First-principles data

compound & space group & functional & result \\
\hline
InNbTeO5(TeO3) & Pca21 & r²SCAN & average Bader charge of In 2.05 e; average Bader charge of Nb 2.88 e; average Bader charge of Te 2.44 e; average Bader charge of O -1.23 e \\
Cs5As2Cl2 & Cmce & r2SCAN+rVV10 & average Bader charge of Cs 0.75 e; average Bader charge of As -1.03 e; average Bader charge of Cl -0.86 e \\
Sr2Pt3Al9 & Cmcm & r²SCAN & average Bader charge of Sr 1.20 e; average Bader charge of Pt -4.36 e; average Bader charge of Al 1.19 e \\
cubic hafnium pyrovanadate & Pa-3 & r²SCAN & average Bader charge of Hf 2.81 e; average Bader charge of V 2.33 e; average Bader charge of O -1.07 e \\
Y2AsP & P4/mmm & r²SCAN & average Bader charge of Y 1.85 e; average Bader charge of As -1.82 e; average Bader charge of P -1.88 e \\
Mn2I3Cl & C2/m & r2SCAN+U+rVV10 & average Bader charge of Mn 1.28 e; average Bader charge of I -0.60 e; average Bader charge of Cl -0.75 e \\
Hf3Rh2Au3 & P-62m & r²SCAN & average Bader charge of Hf 1.79 e; average Bader charge of Rh -1.35 e; average Bader charge of Au -0.89 e \\
Ag8In & I4/mmm & r²SCAN & average Bader charge of Ag -0.06 e; average Bader charge of In 0.46 e \\
CaLaAgSn & F-43m & r²SCAN & average Bader charge of Ca 1.35 e; average Bader charge of La 1.36 e; average Bader charge of Ag -1.03 e; average Bader charge of Sn -1.68 e \\
La2CoIr4As3 & P-4m2 & r²SCAN & average Bader charge of La 1.61 e; average Bader charge of Co 0.35 e; average Bader charge of Ir -0.80 e; average Bader charge of As -0.12 e \\
Rb3TlBr4 & I4/mmm & r2SCAN+rVV10 & average Bader charge of Rb 0.84 e; average Bader charge of Tl 0.67 e; average Bader charge of Br -0.79 e \\
C7H8O4 & P21/c & r2SCAN+rVV10 & average Bader charge of C 0.47 e; average Bader charge of H 0.04 e; average Bader charge of O -0.89 e \\
Hf5TiC6 & C2/m & r²SCAN & average Bader charge of Hf 2.06 e; average Bader charge of Ti 1.81 e; average Bader charge of C -2.02 e \\
ordered Hf0.5Zr0.5Ga3 & P4/mmm & r²SCAN & average Bader charge of Hf 1.32 e; average Bader charge of Zr 1.31 e; average Bader charge of Ga -0.44 e \\
ordered Hf0.5Zr0.5RhSb & R3m & r²SCAN & average Bader charge of Hf 1.72 e; average Bader charge of Zr 1.66 e; average Bader charge of Rh -1.36 e; average Bader charge of Sb -0.33 e \\
Cs2InTiI6 & C2/m & r2SCAN+U+rVV10 & average Bader charge of Cs 0.85 e; average Bader charge of In 0.68 e; average Bader charge of Ti 1.63 e; average Bader charge of I -0.67 e \\
SrPtZn2 & Cmcm & r²SCAN & average Bader charge of Sr 1.37 e; average Bader charge of Pt -1.42 e; average Bader charge of Zn 0.02 e \\
LaPd6Au5 & Immm & r²SCAN & average Bader charge of La 1.54 e; average Bader charge of Pd -0.07 e; average Bader charge of Au -0.23 e \\
Ba4PdSI2 & P2/m & r2SCAN+rVV10 & average Bader charge of Ba 1.26 e; average Bader charge of Pd -1.79 e; average Bader charge of S -1.53 e; average Bader charge of I -0.87 e \\
Mg2Pd8As & Immm & r²SCAN & average Bader charge of Mg 1.61 e; average Bader charge of Pd -0.44 e; average Bader charge of As 0.27 e \\
NbPd2Au2 & C2/m & r²SCAN & average Bader charge of Nb 1.57 e; average Bader charge of Pd -0.30 e; average Bader charge of Au -0.49 e \\
Cu2Cr3NbS8 & Pmna & r²SCAN & average Bader charge of Cu 0.62 e; average Bader charge of Cr 1.39 e; average Bader charge of Nb 2.05 e; average Bader charge of S -0.93 e \\
Ca8PdAu2 & C2/m & r²SCAN & average Bader charge of Ca 1.15 e; average Bader charge of Pd -3.14 e; average Bader charge of Au -3.02 e \\
rubidium hexafluorostannate & P-3m1 & r²SCAN & average Bader charge of Rb 0.92 e; average Bader charge of Sn 2.81 e; average Bader charge of F -0.78 e \\
CaPbI4 & C2/m & r2SCAN+rVV10 & average Bader charge of Ca 1.52 e; average Bader charge of Pb 1.00 e; average Bader charge of I -0.63 e \\
Na2LiCe3S6 & C2/m & r²SCAN & average Bader charge of Na 0.86 e; average Bader charge of Li 0.92 e; average Bader charge of Ce 1.87 e; average Bader charge of S -1.38 e \\
Ca4InBi & P4/mmm & r²SCAN & average Bader charge of Ca 1.32 e; average Bader charge of In -3.04 e; average Bader charge of Bi -2.26 e \\
K3SiTe3 & C2/m & r2SCAN+rVV10 & average Bader charge of K 0.80 e; average Bader charge of Si 0.75 e; average Bader charge of Te -1.05 e \\
C13H14ClN3O3 & P-1 & r2SCAN+rVV10 & average Bader charge of C 0.24 e; average Bader charge of H 0.27 e; average Bader charge of O -1.25 e; average Bader charge of N -1.00 e; average Bader charge of Cl -0.24 e \\
Mg4Pd7Pt & P-1 & r²SCAN & average Bader charge of Mg 1.59 e; average Bader charge of Pd -0.77 e; average Bader charge of Pt -0.99 e \\
Au3SbTe & R3m & r2SCAN+rVV10 & average Bader charge of Au -0.26 e; average Bader charge of Sb 0.66 e; average Bader charge of Te 0.12 e \\
CaCu4Au8 & I4/mmm & r²SCAN & average Bader charge of Ca 1.50 e; average Bader charge of Cu 0.30 e; average Bader charge of Au -0.34 e \\